First-principles data

| Crystal | System | Functional | Remark | IAO atomic charge of oxygen in the electronic ground state [e] |
|---|---|---|---|---|
| SiO2 on Si(110) | O atom (bonded to 2 Si at 1.61 to 1.62 Å with an angle of 153°; 2.5 Å from the defect's centre; 4.9 Å into the amorphous SiO2 from the interface) at an O vacancy (charge 0; 5.5 Å into the amorphous SiO2 from the interface) in a stack | HSE06 hybrid DFT | one small model of the interface | -0.92 |
| HfO2/nitrided SiO2/Si(001) | O atom (bonded to 1 Si at 1.60 Å and 1 Hf at 1.95 Å with an angle of 130°; 0.8 Å into the amorphous SiO2 from the SiO2/HfO2 interface nearest the channel's lower face) in a stack | HSE06 hybrid DFT | one small model of the interface | -0.85 |
| orthorhombic Hf0.5Zr0.5O2(100) on amorphous SiO2 | O atom (bonded to 1 Si at 1.67 Å, 1 Hf at 2.14 Å and 1 Zr at 2.19 Å; 2.1 Å from the defect's centre; 0.5 Å into the orthorhombic Hf0.5Zr0.5O2 from the interface) at an O vacancy (charge +2; 0.3 Å into the orthorhombic Hf0.5Zr0.5O2 from the interface) in a stack | HSE06 hybrid DFT | one small model of the interface; the alloy is an ordered stand-in; includes a wider rearrangement of the stack; atoms move off their sites; the defect has rebonded away from its first site | -0.87 |
| HfO2/Si(001) interface | O atom (bonded to 4 Hf at 2.03 to 2.35 Å; 3.8 Å into the amorphous HfO2 from the interface) in a stack | HSE06 hybrid DFT | one small model of the interface | -0.80 |
| SiO2 on Si0.75Ge0.25(110) biaxially strained to the Si lattice constant | O atom (bonded to 2 Si at 1.62 to 1.69 Å with an angle of 126°; 3.2 Å from the defect's centre; 0.9 Å into the amorphous SiO2 from the interface) at a Si dangling bond (backed by two Si and one Ge) (charge -1; 0.6 Å into the Si0.75Ge0.25 from the interface) in a stack | HSE06 hybrid DFT | one small model of the interface | -0.90 |
| amorphous HfO2 on amorphous SiO2 | O atom (bonded to 3 Hf at 2.00 to 2.20 Å; 3.5 Å from the defect's centre; 4.3 Å into the amorphous HfO2 from the interface) at interstitial H (charge -1; 3.0 Å into the amorphous HfO2 from the interface) in a stack | HSE06 hybrid DFT | one small model of the interface | -0.73 |
| SiO2 on the polar planes of GaN | O atom (bonded to 2 Si at 1.63 Å with an angle of 130°; 5.0 Å from the defect's centre; 4.4 Å into the amorphous SiO2 from the interface at the Ga face (0001) of GaN) at an O vacancy (charge 0; 3.6 Å into the amorphous SiO2 from the interface at the Ga face (0001) of GaN) in a stack | HSE06 hybrid DFT | one small model of the interface | -0.92 |
| all-amorphous ZrO2-on-Al2O3 stack | O atom (bonded to 1 Al at 1.82 Å and 2 Zr at 2.05 to 2.18 Å; 1.7 Å from the defect's centre; 1.3 Å into the amorphous ZrO2 from the interface) at an O vacancy (charge +1; spin moment 1 μB; 1.7 Å into the amorphous ZrO2 from the interface) in a stack | HSE06 hybrid DFT | one small model of the interface; includes a wider rearrangement of the stack; the carrier is trapped on other atoms nearby | -0.83 |
| amorphous HfO2 film on a monolayer of MoS2 | O atom (bonded to 3 Hf at 1.98 to 2.23 Å; 1.4 Å from the defect's centre; 4.5 Å into the amorphous HfO2 from the interface) at interstitial H (charge +1; 3.7 Å into the amorphous HfO2 from the interface) in a stack | HSE06 on HSE06+D3(BJ) geometries | one small model of the interface | -0.78 |
| a-Al2O3 on (-201)-oriented β-Ga2O3 | O atom (bonded to 3 Al at 1.78 to 1.93 Å; 2.3 Å from the defect's centre; 4.6 Å into the amorphous Al2O3 from the interface) at an O vacancy (charge 0; 5.4 Å into the amorphous Al2O3 from the interface) in a stack | HSE06 hybrid DFT | one small model of the interface; the glass has partly ordered | -0.90 |
| HfO2/SiO2 on Si0.75Ge0.25(001) pseudomorphically strained to Si | O atom (bonded to 2 Si at 1.65 to 1.66 Å with an angle of 148°; 1.7 Å from the defect's centre; 0.1 Å into the Si0.75Ge0.25 from the Si0.75Ge0.25/SiO2 interface at the channel's upper face) at a Si dangling bond (backed by one Ge, one O and one Si) (charge 0; spin moment 1 μB; 0.6 Å into the Si0.75Ge0.25 from the Si0.75Ge0.25/SiO2 interface at the channel's upper face) in a stack | HSE06 hybrid DFT | one small model of the interface; the alloy is an ordered stand-in | -0.89 |
| all-amorphous Al2O3-on-InGa3Zn2O8 stack | O atom (bonded to 1 Al at 1.75 Å, 1 Ga at 1.85 Å and 1 Zn at 1.97 Å; 3.9 Å from the defect's centre; 0.2 Å into the amorphous InGa3Zn2O8 from the interface) at an O vacancy with added 2 H (charge +2; 0.9 Å into the amorphous InGa3Zn2O8 from the interface) in a stack | HSE06 hybrid DFT | one small model of the interface; includes a wider rearrangement of the stack | -0.96 |
| SiO2 on InGaZnO4 (both amorphous, model 2) | O atom (bonded to 2 Si at 1.60 to 1.62 Å with an angle of 159°; 2.1 Å from the defect's centre; 2.5 Å into the amorphous SiO2 from the interface) at an O vacancy (charge 0; 0.4 Å into the amorphous SiO2 from the interface) in a stack | HSE06 hybrid DFT | one small model of the interface; includes a wider rearrangement of the stack | -0.91 |
| all-amorphous HfO2-on-Al2O3 stack | O atom (bonded to 2 Al at 1.75 to 1.77 Å with an angle of 110°; 4.8 Å into the amorphous Al2O3 from the interface) in a stack | HSE06 hybrid DFT | one small model of the interface | -0.90 |
| all-amorphous Al2O3-on-InGaZnO4 stack | O atom (bonded to 3 Al at 1.79 to 1.82 Å; 4.4 Å from the defect's centre; 0.8 Å into the amorphous Al2O3 from the interface) at an O vacancy (charge 0; 5.1 Å into the amorphous Al2O3 from the interface) in a stack | HSE06 hybrid DFT | one small model of the interface | -0.90 |
| amorphous-Al2O3/ZnO(11-20) stack | O atom (bonded to 4 Al at 1.78 to 2.13 Å; 3.1 Å into the amorphous Al2O3 from the interface) in a stack | HSE06 hybrid DFT | one small model of the interface | -0.88 |